Simulation summary

[r2SCAN] Hf2WCr3 (R-3m): density of states within about 0.4 eV of the Fermi level = 0.591 states/eV per atom
[HSE12] ScRuPtSn (I4̄m2): density of states within about 0.4 eV of the Fermi level = 0.187 states/eV per atom